| Formula | Case | Functional | Remark | Energy of the molecule beside the bond before it reacts (relative to the free gas and the empty glass) [eV] |
|---|---|---|---|---|
| amorphous ZrO2 | reaction Zr-O + H2S → Zr-SH + H-O of one molecule with one Zr-O bond, at one 1.96 Å bond picked for a low product, with the attacked Zr bonded to 6 O, and the leaving O to 2 Zr at an angle of 146° to the bond | rev-vdW-DF2 on r2SCAN+rVV10 geometries | not checked against measurements; a learned potential made the glass; other bonds change too; the search is unsure in glasses with a metal | 0.89 |
| Nb₂O₅ glass | reaction Nb-O + H2S → Nb-SH + H-O of one molecule with one Nb-O bond, at one 2.01 Å bond picked as typical, with the attacked Nb bonded to 5 O, and the leaving O to 2 Nb at an angle of 141° to the bond | r2SCAN on r2SCAN+rVV10 geometries | not checked against measurements; a learned potential made the glass; other bonds change too; the search is unsure in glasses with a metal | 0.36 |